When a substitutional osmium impurity at the gallium site (Os(Ga)) in wurtzite gallium mononitride in P63mc (charge +3, spin 1, about C3v symmetry, nucleus: Ga with 4 N at 1.92 to 2.08 Å, 3.29 Å from the atom with the most spin, mean of 3 alike) is calculated with PBEsol on HSE06 geometries, the ⁶⁹Ga nuclear quadrupole coupling eQV_zz/h is 40.7 MHz and the Voronoi spin population of the atom is 0.016 electrons.

When the magnesium–tin complex (Mg(Ga)–Sn(Ga)) in β-gallium sesquioxide in C2/m (charge +1, spin 1/2, on the Ga site with 6 O at a mean 2.00 Å and the Ga site with 6 O at a mean 2.00 Å, about C1 symmetry, nucleus: Ga with 4 O at 1.81 to 1.92 Å, 1.92 Å from the atom with the most spin) is calculated with HSE06, the ⁶⁹Ga nuclear quadrupole coupling eQV_zz/h is 34.5 MHz, the quadrupole asymmetry parameter is 0.24, the Voronoi spin population of the atom is -0.005 electrons, the spin-up minus spin-down s occupation in the atom's PAW sphere is -0.004 electrons, the PAW-sphere p spin population of the atom is -0.010 electrons and the d-projected spin magnetization within the atom's PAW sphere is 0.005 electrons.